Calculated properties

- Au7 Bi2 In2 Sn1 (C2/m): r²SCAN Au-5d N(EF) per eV per Au atom 0.11, In-5s N(EF) per eV per In atom 0.092, In-5p N(EF) per eV per In atom 0.40, Sn-5s N(EF) per eV per Sn atom 0.11, Sn-5p N(EF) per eV per Sn atom 0.57, Bi-6s N(EF) per eV per Bi atom 0.017
- Au12 Ge1 (Im-3): r²SCAN Au-5d N(EF) per eV per Au atom 0.11, Ge-4s N(EF) per eV per Ge atom 0.097, Ge-4p N(EF) per eV per Ge atom 0.69
- B6 Ir9 Y2 (P6/mmm): r²SCAN Y-4d N(EF) per eV per Y atom 0.36, Ir-5d N(EF) per eV per Ir atom 0.18, B-2p N(EF) per eV per B atom 0.11
- ordered CaCu2Sn1.5Ge0.5 (P-4m2): r²SCAN Ca-3d N(EF) per eV per Ca atom 0.29, Cu-3d N(EF) per eV per Cu atom 0.12, Sn-5s N(EF) per eV per Sn atom 0.050, Sn-5p N(EF) per eV per Sn atom 0.52, Ge-4s N(EF) per eV per Ge atom 0.082, Ge-4p N(EF) per eV per Ge atom 0.37
- CrPdPt4 (Pmmm): r²SCAN Cr-3d N(EF) per eV per Cr atom 1.05, Pd-4d N(EF) per eV per Pd atom 1.44, Pt-5d N(EF) per eV per Pt atom 1.18
- TiRuIr2 (P4/mmm): r²SCAN Ti-3d N(EF) per eV per Ti atom 0.76, Ru-4d N(EF) per eV per Ru atom 1.18, Ir-5d N(EF) per eV per Ir atom 0.74
- Al3 Au1 Ca3 Sn2 (P-62m): r²SCAN Ca-3d N(EF) per eV per Ca atom 0.10, Au-5d N(EF) per eV per Au atom 0.084, Al-3p N(EF) per eV per Al atom 0.14, Sn-5s N(EF) per eV per Sn atom 0.040, Sn-5p N(EF) per eV per Sn atom 0.15
- La2Ru3 (Cmce): r²SCAN La-5d N(EF) per eV per La atom 0.25, La-4f N(EF) per eV per La atom 0.028, Ru-4d N(EF) per eV per Ru atom 0.50